Calculated properties

PbBa3O (No. 221), fixed Sr3PbO cell by HSEsol -> theoretical energy gap 0.00 eV
Ni3Co5Ge4 (No. 25) by AM05 -> net spin moment 0.06 Bohr magnetons per atom